DFT results

Formula	Symmetry	Method	Volume [Å³ per atom]
Cd2MgSeTe2	#44	r2SCAN-L	32